| Crystal | Symmetry | Case | Method | Theoretical smallest direct gap [eV] |
|---|---|---|---|---|
| vacancy-ordered double perovskite Cs2TeCl6 | Fm-3m | -1% uniaxial strain along [110] | HSE06@PBE | 3.615 |